Calculated properties

Formula & Space group & Case & Method & Remark & γ$_{surf}$ [J m⁻²] \\
\hline
tetragonal Zr$_{8}$Au & #139 & (001) surface, 8.4-Å-thick slab & DFT-r2SCAN & - & 1.5 \\
YRhZn & P-62m & (10-10) surface, 6.1 Å film & DFT-HSE06 & doubtful: it includes the strain energy of another functional's geometry & 1.4 \\
tetragonal ZrMn$_{2}$B$_{2}$ & #139 & (100) surface, 6.7-Å-thick slab & DFT-r2SCAN & - & 2.5 \\
BeHgZn2S4 & R3m & (11-20) surface, 9.4 Å film & DFT-PBEsol & - & 0.3 \\
trigonal AuCuSn$_{2}$ & #164 & (10$\bar{1}$0) surface, 3.7-Å-thick slab & DFT-HSE06 & doubtful: it includes the strain energy of another functional's geometry & 0.6 \\
tetragonal CaLa$_{4}$N$_{4}$ & #87 & (001) surface, 5.3-Å-thick slab & DFT-r2SCAN & - & 0.4 \\
tetragonal SrRuIrSi$_{2}$ & #119 & (100) surface, 12.5-Å-thick slab & r²SCAN+SOC & - & 1.9 \\
Mn2IrAl & F-43m & (110) surface, 4.1 Å film & MACE-MPA-0 (machine-learned potential) & - & 1.7 \\